gas-phase insertion reaction of SiF2 with PtCl2(CO)2 giving Pt(SiClF2)Cl(CO)2 / ωB97M-V//ωB97X-D3(BJ) / Eckart-barrier tunneling enhancement factor at the highest saddle point at 100 °C: 1 / Eckart-barrier tunneling enhancement factor at the highest saddle point at 200 °C: 1 / Eckart-barrier tunneling enhancement factor at the highest saddle point at 300 °C: 1 / Eckart-barrier tunneling enhancement factor at the highest saddle point at 400 °C: 1
the gas-phase reaction Si(CH3)3(N(CH3)2) + SiCl(OSiH3)3 → SiCl(CH3)3 + Si(OSiH3)3(N(CH3)2), second reactant: a molecular model of a chloride; surface modeled: silica / ωB97M-V//ωB97X-D3(BJ) / Eckart-barrier tunneling enhancement factor at the highest saddle point at 100 °C: 1 / Eckart-barrier tunneling enhancement factor at the highest saddle point at 200 °C: 1 / Eckart-barrier tunneling enhancement factor at the highest saddle point at 300 °C: 1 / Eckart-barrier tunneling enhancement factor at the highest saddle point at 400 °C: 1